DFT results

* monoclinic hafnium(IV) oxide [P2_1/c, no. 14], sulfur on the oxygen site adjacent to a lithium interstitial defect, charge +1, on the O site with 3 Hf at 2.04 to 2.14 Å, atom: Li with 4 O at 1.82 to 2.14 Å, 3 Hf at 2.49 to 2.83 Å and 1 S at 2.68 Å, part of the defect: PBEsol ΔSCF on r²SCAN geometries (remark: such values missed their lab check, which had only other elements) Li 1s core-level binding energy shift relative to substitutional Li on the Hf site in charge state -3 1.10 eV
* niobium monoarsenide [I4_1md, no. 109], suspended (112)-oriented film, 1.13 nm in thickness,, 10-atomic-layer slab with inequivalent surfaces, ordered Cl overlayer adsorbed on the Nb-terminated top at a coverage of 3.2 atoms nm⁻², current in the [1-10] direction at 300 K: PBEsol on rescaled r²SCAN geometries (remark: not checked against measurements; functionals differ widely on its moments) ballistic conductance per unit width 2.75 G₀/nm, ballistic conductance per unit area 0.190 ×10¹⁵ S/m², ballistic G/A as a fraction of the bulk value 3.08, conductivity relative to bulk at the same constant relaxation time 1.08, relative contribution of the majority spin channel to the total ballistic conductance 52 %, ballistic conductance ratio G/G_clean (same crystallographic direction) 0.773
* Ti2AlN [P6_3/mmc, no. 194], MAX phase, relaxed shear along [2-1-10] on (0001): r2SCAN meta-GGA change in volume when sheared to 1.4% strain 0.0 %, change in volume when sheared to 3.5% strain 0.1 %, change in volume when sheared to 7% strain 0.4 %, change in volume when sheared to 10.5% strain 0.8 %, change in volume when sheared to 12.2% strain 1.1 %, change in volume when sheared to 14% strain 1.4 %
* rearranged bare β-Si3N4(0001) after 3-for-1 replacement of nitrogen by bromine (0.7 N replaced per nm²), reaction N(surface) + 3/2 Br2(g) → 3 Br(surface) + 1/2 N2(g), A = 1.50 nm² per surface cell: rev-vdW-DF2//r²SCAN+rVV10 (remark: not checked against measurements; a rebuilt layer, which a real surface needn't reach; its edge-sharing tetrahedra may be unusually reactive) average ΔE of reaction over the coverage range from zero to the present coverage -6.24 eV
* polar orthorhombic (Pca21) ZrO2, (101) film under +3% biaxial strain, lowest of the unconstrained polarization-reversal paths found, 32 f.u. reversed: r²SCAN+rVV10 (remark: not checked against measurements) polarization switching barrier 7.2 meV per formula unit
* β-gallium sesquioxide, sulfur on the oxygen site adjacent to an oxygen-site vacancy, charge +1, spin 1/2, on the O site with 3 Ga at a mean 1.91 Å and the O site with 3 Ga at a mean 1.91 Å, about C1 symmetry, nucleus: Ga with 5 O at 1.90 to 2.05 Å, 3.43 Å from the atom with the most spin: PBEsol on HSE06 geometries (remark: this charge is never the stable one; the isotropic part lacks core polarization) isotropic hyperfine parameter a(⁶⁹Ga) 257 MHz, dipolar hyperfine coupling T(⁶⁹Ga) (A∥ = A_iso + 2T) 12.2 MHz
* 4H-carborundum, beryllium on the silicon site adjacent to titanium on the silicon site, charge-state-specific ground-state geometry: HSE06 hybrid DFT (remark: not checked against measurements) defect relaxation volume in charge state -1 at E_F = E_VBM 4.7 Å^3, relaxation volume for q = -1, E_F at the CBM 4.3 Å^3, dΔE_f/dε for (001) in-plane biaxial strain (positive in tension), q = -1, ε_F = 0 at the VBM -140 meV/%, strain derivative of the defect formation energy for uniaxial stress along [100] (tensile strain positive), charge state -1, E_F at the VBM, minimum over defect orientations -66 meV/%, max. dE_f/dε over orientations (uniaxial stress ∥ [100], tensile ε > 0, q = -1, E_F = E_VBM) -45 meV/%
* a shorted capacitor of polar (Pca21) Hf0.5Zr0.5O2 (111) between Pt(111) electrodes, 8 cation planes thick, ordered alloy, fcc Pt strained to fit the film, abrupt single-domain model, polarization counted from cubic fluorite: PBEsol on r²SCAN+rVV10 geometries (remark: the same calculation in r2SCAN+rVV10 missed its lab check; an electrode reconstructed; includes any change in the interface's bonding) electron barrier change ΔΦ_n upon polarization switching (away from the electrode minus toward it) 0.02 eV
* C-site N complexed with H in the vicinity of the interface between SiO2 and basal-plane 4H-SiC, 3.9 Å from the SiO2/4H-SiC(0001) Si-face interface (interface 1), on the 4H-SiC side: HSE06 hybrid DFT (remark: one site in one model; the passivant doesn't stay bonded at the defect; not checked against measurements) energy gain on capture of a free H atom (positive if bound) without change of the charge state 0 2.33 eV, energy released on binding a free H atom with the Fermi level in the middle of the 4H-SiC band gap 0.61 eV, energy released on binding a free H atom with the Fermi level at the bottom of the 4H-SiC conduction band 2.18 eV
* non-crystalline In–Ga–Zn oxide with [In]:[Ga]:[Zn] = 1:3:6, Zn atom (bonded to 3 O and 1 H; to 5 O without the defect; 1.80 Å from the defect) at two interstitial H from a split H2 (charge 0; as one H on metal and a hydroxyl; the metals nearest to either H are Zn at 1.7 Å, Zn at 1.8 Å, Ga at 2.3 Å, Zn at 2.5 Å and In at 2.7 Å): r2SCAN meta-GGA (remark: such values missed their lab check; a learned potential made the glass; the sign means little, as η is near 1) ⁶⁷Zn NMR quadrupolar coupling parameter C_Q -26.0 MHz, asymmetry parameter η of the electric field gradient tensor 0.94
* anatase titanium(IV) oxide, yttrium on the titanium site, total spin moment of 1 μB in the 0 charge state and 0 μB in the -1 charge state: r²SCAN + one-dimensional multiphonon theory with HSE06 coupling (remark: the same atoms are lower as another defect; other routes probably dominate; such values missed their lab check badly, and real capture can be far faster) direct MPE electron capture cross section at 300 K (initial charge 0) 2.4e-21 cm²
* one Mo atom on free-standing monolayer 1H-MoTe2 with one Te vacancy in the upper face, at the transition state for passing through: r²SCAN+rVV10 energy penalty for distorting the sheet 4.25 eV
* the transition state of the gas-phase oxidative addition Ru(CH2CHCHCH2)(CO)2 + H2O → RuH(CH2CHCHCH2)(OH)(CO)2, singlet path: ωB97X-D3(BJ) breaking O–H bond length 1.55 Å, bond order (Mayer) of the O–H bond undergoing cleavage 0.24, Ru···O separation in the nascent bond 2.13 Å, Mayer bond index for the forming Ru-O bond 0.62, Ru···H separation in the nascent bond 1.59 Å, Mayer bond index for the forming Ru-H bond 0.62
* zinc-blende gallium monoarsenide [F-43m, no. 216], oxygen on the arsenic site adjacent to tellurium on the arsenic site, charge +1, spin 1/2, about C1 symmetry, nucleus: Ga with 4 As at 2.45 Å, 4.05 Å from the atom with the most spin, the higher in isotropic coupling's size of 2 such: HSE06 hybrid DFT (remark: this charge is never the stable one; the isotropic part lacks core polarization) isotropic hyperfine parameter a(⁶⁹Ga) 122 MHz, dipolar hyperfine coupling T(⁶⁹Ga) (A∥ = A_iso + 2T) 5.62 MHz
* non-crystalline In–Ga–Zn oxide with [In]:[Ga]:[Zn] = 1:4:1, O atom (bonded to 1 In, 2 Ga and 1 Zn at 1.82 to 2.52 Å), quenched, defect-free, sample ID 4: LAK on r²SCAN geometries (remark: such values missed their lab check; a learned potential made the glass; the sign means little, as η is near 1) electric quadrupole coupling constant C_Q of the O-17 nucleus 4.01 MHz
* sinoite (disilicon dinitride oxide), gold interstitial defect, in the lowest-energy configuration along its migration path: r2SCAN meta-GGA (remark: a rival form or path lies close; not checked against measurements) lowest principal value of the elastic dipole tensor for q = -1, E_F = E_VBM (positive = expansive) 8.5 eV, intermediate principal value of the force dipole tensor (elastic dipole, positive for dilation of the crystal) in the -1 charge state, E_F at the valence band top 12.6 eV, P_1 in the -1 charge state for E_F = E_v (elastic dipole principal values ordered P_1 ≥ P_2 ≥ P_3, positive for dilatation of the crystal) 20.7 eV